First-principles data

Calculations on Hf3Co4Al (R-3m) with LDA yield an electronic DOS in a window of about ±0.2 eV centered on the Fermi energy of 0.970 states/eV per atom, a spin polarization near the Fermi level of -10.73 % and a maximum local spin moment of 0.427 Bohr magnetons. Calculations on MgNaSbI6 (P312) with PBEsol (remark: doubtful) yield a hole eff. mass (directional harmonic avg.) of 1.222 m₀.